DFT results

crystal & symmetry & system & lab value & method & remark & result \\
\hline
CsHB₂P₂O₉ & P2₁/c & - & - & DFT (r2SCAN) & - & energy separation ΔE to the next valence band 0.00 eV \\
TiTaMnRh & P4mm & - & - & DFT (r2SCAN) & - & ε2^inter(3 eV) 25; ε2^inter(5 eV) 18 \\
Ce₃Si₂S₈Cl & C2/c & - & band gap 2.77 eV (monoclinic) & hybrid DFT (HSE06) & - & computed direct band gap 3.76 eV \\
Rb₂MgP₂Se₆ & P2₁/c & - & - & r2SCAN+rVV10 & - & V/N 28.6 Å³/atom \\
cobalt zinc germanide (Co₃Zn₂Ge₂) & R3̄m & - & - & DFT (r2SCAN) & - & bulk modulus B 151 GPa \\
intermetallic MgNbFeIr & F4̄3m & - & - & DFT (r2SCAN) & - & Mg–Fe nearest-neighbor distance 2.70 Å; Mg–Ir nearest-neighbor distance 2.70 Å; Nb–Fe nearest-neighbor distance 2.70 Å \\
intermetallic Y₄MgAl₁₂ & Im3̄m & - & - & DFT (r2SCAN) & - & average Bader volume per Y atom 16.7 Å³; average Bader volume per Mg atom 7.0 Å³; average Bader volume per Al atom 22.1 Å³ \\
cesium gold zinc oxide (Cs₂AuZnO) & P2₁/m & - & - & r2SCAN+rVV10 & - & density of states at the Fermi level with spin-orbit coupling 0.12 per eV per atom \\
Hf₂CN & P4/mmm & - & - & DFT (r2SCAN) & - & V/N 12.0 Å³/atom \\
Ga₂Te₂Se & Cc & - & - & r2SCAN+rVV10 & - & effective mass of holes at 3° to the c-axis 0.37 m_0; m* of holes at 3° from the normal to (100) 1.3 m_0; hole effective mass along the b axis 2.6 m_0 \\
intermetallic LaSc₂Ag₂In₂ & R3̄m & - & - & DFT (r2SCAN) & - & ε2^inter(0.5 eV) 41; ε2^inter(0.75 eV) 28; ε2^inter(1 eV) 31; ε2^inter(1.25 eV) 28; ε2^inter(1.5 eV) 22; ε2^inter(2 eV) 18 \\
Ca₂SbAs₂ & P4/mbm & - & - & r2SCAN+rVV10 & - & modulus of rigidity (G) 22.6 GPa; Young's modulus (Y) 59.8 GPa; ν 0.32; ρ 4.76 g/cm^3; incompressibility K 56.0 GPa; universal anisotropic index 2.3 \\
intermetallic Y₂MgCu₂ & P4/mbm & - & - & DFT (r2SCAN) & - & real part of the dielectric function at 633 nm -4.4; ε2 at 633 nm 12 \\
LiCSO3F3 & P21/c & - & - & r2SCAN+rVV10 & - & hole DOS mass mdh 19 m_0; effective density of states in the valence band at 300 K 2e+21 cm^-3; energy separation ΔE to the next valence band 0.00 eV \\
intermetallic MnRhPt₆ & Fm3̄m & - & - & DFT (r2SCAN) & - & d(log moment)/d(log volume) 0.52; incompressibility K 250 GPa \\
Gd(SeO₃)F & P1̄ & - & - & DFT (r2SCAN) & - & Gd 5d orbital occupancy per atom 1.1; occupied Gd 5d band centre relative to the VBM -3.46 eV; Gd 4f orbital occupancy per atom 7.1; occupied Gd 4f band centre relative to the VBM -2.45 eV; Se 4p orbital occupancy per atom 2.1; occupied Se 4p band centre relative to the VBM -4.67 eV \\
BaMgZn & C2/m & - & - & DFT (r2SCAN) & - & (ρλ)_max (worst transport axis) 31.2 ×10⁻¹⁶ Ω m² \\
manganese palladium sulfide (MnPdS₂) & R3̄m & - & - & DFT (r2SCAN) & metallic, and in good metals electrons carry most of the heat & B/G 2.40; speed of sound (longitudinal) 4.53 km/s; vt 2.34 km/s; mean sound speed 2.62 km/s; T_Debye 300 K; κph,min 0.75 W m-1 K-1 \\
intermetallic Ce₆Pd₁₃Cd₄ & Im3̄m & - & - & DFT (r2SCAN) & - & N(EF) 0.41 per eV per atom \\
intermetallic FeNiIr₂ & I4/mmm & - & - & DFT (r2SCAN) & - & average imaginary part of the interband relative permittivity (800–2500 nm) 90 \\
copper zinc sulfide (Cu₄ZnS₄) & I4̄2m & - & - & DFT (r2SCAN) & - & Cu–S nearest-neighbor distance 2.28 Å; Zn–S nearest-neighbor distance 2.36 Å \\
thallium barium zinc bromide (TlBaZnBr₅) & C2/c & - & - & r2SCAN+rVV10 & - & E_form -1.49 eV per atom \\
strontium tin oxide (Sr₃Sn₂O₇) & I4/mmm & recoil-free γ-ray resonance absorption by tin-119 & - & DFT (r2SCAN) & - & δIS (Sn, rel. to CaSnO₃ or SnO₂) 0.01 mm/s; QS(Sn) 0.31 mm/s; electric field gradient (EFG) Vzz at tin nuclei -3.69 ×10²¹ V/m²; (Vxx − Vyy)/Vzz at the Sn site 0.00 \\
SrHfO₃ (strontium hafnate) & Pnma & - & - & DFT (r2SCAN) & - & Hf 5d orbital occupancy per atom 1.8; occupied Hf 5d band centre relative to the VBM -2.64 eV; O 2p orbital occupancy per atom 5.1; occupied O 2p band centre relative to the VBM -1.60 eV \\
Sr2GaSnSe5 & Cmc21 & - & - & r2SCAN+rVV10 & - & Sr-4d N(EF) per eV per Sr atom 0.11; Ga-4s N(EF) per eV per Ga atom 0.079; Ga-4p N(EF) per eV per Ga atom 0.072; Sn-5s N(EF) per eV per Sn atom 0.98; Sn-5p N(EF) per eV per Sn atom 0.13; Se-4p N(EF) per eV per Se atom 0.37 \\
Pt (platinum) & P6₃/mmc & - & - & DFT (r2SCAN) & - & E_form 0.04 eV per atom \\
intermetallic Y₄RhZn₂Al & R3̄m & - & - & DFT (r2SCAN) & - & Al 3p orbital occupancy per atom 2.6; band center ε_3p − EF of occupied Al states -1.95 eV \\
C₁₄H₁₃N₃OS & P1̄ & - & - & r2SCAN+rVV10 & - & V/N 9.7 Å³/atom \\
silver gold antimonide (Ag₆Au₅Sb) & Immm & - & - & DFT (r2SCAN) & - & unscreened plasma energy of the conduction electrons 5.99 eV; lowest unscreened intraband plasma energy over electric-field directions 5.09 eV; plasmonic quality factor −ε1/ε2 at 633 nm 1.3; total solar absorptance of an opaque surface 22 %; T_lum (film thickness 10 nm) 31 %; hyperbolic window width 0.00 eV \\
Ga₂SeS₂ & Cc & - & - & DFT (r2SCAN) & - & B/G 1.47; speed of sound (longitudinal) 4.15 km/s; vt 2.47 km/s; mean sound speed 2.74 km/s; T_Debye 287 K; κph,min 0.63 W m-1 K-1 \\
CuNi₂Ti₃(PO₄)₆ & P1 & - & - & r2SCAN+U & - & 44 component of the elastic stiffness tensor in Voigt notation 56.4 GPa; 55 component of the elastic stiffness tensor in Voigt notation 57.4 GPa; 66 component of the elastic stiffness tensor in Voigt notation 61.7 GPa; 14 component of the elastic stiffness tensor in Voigt notation 5.1 GPa; 15 component of the elastic stiffness tensor in Voigt notation -11.0 GPa; 16 component of the elastic stiffness tensor in Voigt notation -1.9 GPa \\
titanium manganese antimonide (Ti₆MnSb₂) & P6̄2m & - & - & DFT (r2SCAN) & - & V/N 17.7 Å³/atom \\